According to DFT-LDA, zinc-blende cadmium telluride (F-43m, no. 216) (biaxially strained by +2.25% in the (111) plane) has an E_strain of 7.676 meV atom⁻¹ and a mean in-plane stress σ∥ (positive = tensile) of 1.709 GPa.
According to MACE-MPA-0 (machine-learned potential), tetragonal LaC2 (I4/mmm) (-1% uniaxial strain along [110]) has an E_strain of 0.848 meV atom⁻¹ and a longitudinal stress in uniaxial tension (+) or compression (−) of -1.589 GPa.
At the MACE-MPA-0 (machine-learned potential) level, ordered In0.5Al0.5P (P3m1, no. 156) (biaxially strained by -1.5% in the (0001) plane) shows an E_strain of 5.841 meV atom⁻¹ and a mean in-plane stress σ∥ (positive = tensile) of -2.692 GPa.
According to BLYP+D3, cesium peroxide (Immm, no. 71) (biaxially strained by -1.2% in the (001) plane) has an E_strain of 0.982 meV atom⁻¹ and a mean in-plane stress σ∥ (positive = tensile) of -0.471 GPa.
At the PET-MAD-S 1.6+D3(BJ) (machine-learned potential) level, CuAu-ordered GaP0.5As0.5 (biaxially strained by +0.75% in the (001) plane) shows an E_strain of 0.858 meV atom⁻¹ and a mean in-plane stress σ∥ (positive = tensile) of 0.857 GPa.
According to PET-MAD-S 1.6+D3(BJ) (machine-learned potential), zinc-blende ZnO ([001] axis strained uniaxially by -2%) has an E_strain of 0.719 meV atom⁻¹ and a longitudinal stress in uniaxial tension (+) or compression (−) of -0.905 GPa.
According to PET-OMAD-S (machine-learned potential), L12 HfIr3 (biaxially strained by +2.4% in the (001) plane) has an E_strain of 20.86 meV atom⁻¹ and a mean in-plane stress σ∥ (positive = tensile) of 8.797 GPa.
At the MACE-MPA-0 (machine-learned potential) level, periclase (magnesium oxide) (biaxially strained by -0.5% in the (001) plane) shows an E_strain of 0.452 meV atom⁻¹ and a mean in-plane stress σ∥ (positive = tensile) of -1.521 GPa.
According to PET-OMat-S+D3(BJ) (machine-learned potential), wurtzite ZnS (P63mc) (+2% biaxial strain in the (0001) plane) has an E_strain of 6.892 meV atom⁻¹ and a mean in-plane stress σ∥ (positive = tensile) of 2.869 GPa.
At the DFT (PBE) level, rhombohedral KNbO3 (R3m) (-0.75% biaxial strain in the (0001) plane) shows an E_strain of 1.209 meV atom⁻¹ and a mean in-plane stress σ∥ (positive = tensile) of -1.998 GPa.
At the PBEsol+SOC level, fcc silver (biaxially strained by +0.75% in the (001) plane) (remark: doubtful: the k-mesh, or the interpolation on it, may be too coarse) shows an E_strain of -0.064 meV atom⁻¹ and a mean in-plane stress σ∥ (positive = tensile) of 0.022 GPa.
According to PBE+D3(BJ), antifluorite sodium selenide (Fm-3m, no. 225) (biaxially strained by +2% in the (001) plane) has an E_strain of 3.310 meV atom⁻¹ and a mean in-plane stress σ∥ (positive = tensile) of 1.014 GPa.
At the PET-MAD-S 1.6 (machine-learned potential) level, rock-salt lanthanum monosulfide (Fm-3m, no. 225) (biaxially strained by +2% in the (001) plane) shows an E_strain of 12.59 meV atom⁻¹ and a mean in-plane stress σ∥ (positive = tensile) of 3.713 GPa.
According to r2SCAN meta-GGA, rock-salt magnesium sulfide (Fm-3m, no. 225) ([110] axis strained uniaxially by +3%) has an E_strain of 6.537 meV atom⁻¹ and a longitudinal stress in uniaxial tension (+) or compression (−) of 3.902 GPa.
At the PET-OMat-S (machine-learned potential) level, B2 TiRu (biaxially strained by +1% in the (110) plane) shows an E_strain of 3.283 meV atom⁻¹ and a mean in-plane stress σ∥ (positive = tensile) of 3.521 GPa.
According to DFT-LDA, ordered Sc0.5In0.5N (P3m1, no. 156) (biaxially strained by -2% in the (0001) plane) has an E_strain of 8.100 meV atom⁻¹ and a mean in-plane stress σ∥ (positive = tensile) of -4.604 GPa.
According to PET-OMAD-S (machine-learned potential), ordered In0.5Ga0.5P (P3m1, no. 156) ([0001] axis strained uniaxially by +3.6%) has an E_strain of 12.16 meV atom⁻¹ and a longitudinal stress in uniaxial tension (+) or compression (−) of 4.702 GPa.
According to PET-MAD-S 1.6 (machine-learned potential), MgCNi3 (Pm-3m, no. 221) (+2% equibiaxial strain in (001), other strain components zero) has an E_strain of 9.944 meV atom⁻¹ and a mean in-plane stress σ∥ (positive = tensile) of 6.987 GPa.
According to DFT (PBEsol), B3 aluminum antimonide (+3% [110] uniaxial strain, lateral dimensions fixed) has an E_strain of 7.458 meV atom⁻¹ and a longitudinal stress in uniaxial tension (+) or compression (−) of 2.758 GPa.
At the PET-OMAD-S (machine-learned potential) level, half-Heusler titanium cobalt antimonide (biaxially strained by +2.4% in the (001) plane) shows an E_strain of 16.45 meV atom⁻¹ and a mean in-plane stress σ∥ (positive = tensile) of 6.452 GPa.
According to DFT (PBE), B1 lithium fluoride (+3% [001] uniaxial strain, lateral dimensions fixed) has an E_strain of 2.292 meV atom⁻¹ and a longitudinal stress in uniaxial tension (+) or compression (−) of 2.743 GPa.
According to DFT-LDA, rock-salt CaS (Fm-3m) (+0.8% biaxial strain in the (111) plane) has an E_strain of 1.018 meV atom⁻¹ and a mean in-plane stress σ∥ (positive = tensile) of 0.988 GPa.
According to PET-MAD-S 1.6 (machine-learned potential), trinickel silicide (Pm-3m, no. 221) ([111] axis strained uniaxially by +0.8%) has an E_strain of 0.702 meV atom⁻¹ and a longitudinal stress in uniaxial tension (+) or compression (−) of 2.715 GPa.
According to rev-vdW-DF2, carbon (R-3m, no. 166) (biaxially strained by -3% in the (0001) plane) has an E_strain of 67.91 meV atom⁻¹ and a mean in-plane stress σ∥ (positive = tensile) of -42.82 GPa.
According to PBEsol+SOC, ordered AlAs0.5Sb0.5 (P-4m2, no. 115) (biaxially strained by +1% in the (001) plane) has an E_strain of 1.416 meV atom⁻¹ and a mean in-plane stress σ∥ (positive = tensile) of 0.885 GPa.
At the PET-OMat-S (machine-learned potential) level, zinc-blende aluminum arsenide (F-43m, no. 216) (biaxially strained by -2.4% in the (110) plane) shows an E_strain of 12.10 meV atom⁻¹ and a mean in-plane stress σ∥ (positive = tensile) of -3.496 GPa.
At the SevenNet-0 (machine-learned potential) level, PtS (P42/mmc) (+0.5% uniaxial strain along [001]) shows an E_strain of 0.179 meV atom⁻¹ and a longitudinal stress in uniaxial tension (+) or compression (−) of 0.618 GPa.
According to GFN1-xTB (tight binding), zinc-blende GaP (F-43m) (-0.75% biaxial strain in the (001) plane) has an E_strain of 0.849 meV atom⁻¹ and a mean in-plane stress σ∥ (positive = tensile) of -0.822 GPa.
At the PET-OMAD-S (machine-learned potential) level, wurtzite aluminum nitride ([11-20] axis strained uniaxially by -0.75%) shows an E_strain of 0.587 meV atom⁻¹ and a longitudinal stress in uniaxial tension (+) or compression (−) of -2.404 GPa.
At the AM05 level, InAlN2 (P3m1) (+1.6% biaxial strain in the (0001) plane, other dimensions held) shows an E_strain of 7.181 meV atom⁻¹ and a mean in-plane stress σ∥ (positive = tensile) of 5.248 GPa.
According to MACE-MPA-0 (machine-learned potential), body-centered cubic potassium (biaxially strained by -2.4% in the (110) plane) has an E_strain of 1.713 meV atom⁻¹ and a mean in-plane stress σ∥ (positive = tensile) of -0.157 GPa.
According to PET-OMAD-S (machine-learned potential), ordered Mg0.5Zn0.5O (P3m1, no. 156) ([0001] axis strained uniaxially by +3%) has an E_strain of 4.148 meV atom⁻¹ and a longitudinal stress in uniaxial tension (+) or compression (−) of 3.947 GPa.